Simulation summary

monoclinic N2Nb3P2Ta in Cm, #8; r2SCAN+rVV10; energy of mixing from TaNb3P4 and TaNb3N4 in the Cm structure: 261.9 meV/atom